Pt2S3Se [P3m1, No. 156] / rev-vdW-DF2 / lattice constant a: 3.607 Å / cell parameter along the c axis: 10.60 Å / volumetric mass density: 7.865 g/cc / mean nearest-neighbour distance: 2.428 Å
CePbGa2O6 [R32, No. 155], -2.25% uniaxial strain along [0001], other dimensions held / MACE-MPA-0 (machine-learned potential) / strain energy: 5.023 meV per atom / uniaxial stress (tension positive): -6.005 GPa